Computed values

- CaIrZnGa (space group Amm2): r2SCAN ε″ (interband, 3 eV) 10, ε″ (interband, 5 eV) 4.2
- Mg5 Mn1 Se6 (space group No. 12): r2SCAN nearest-neighbour Mg–Se distance 2.73 Å, nearest-neighbour Mn–Se distance 2.73 Å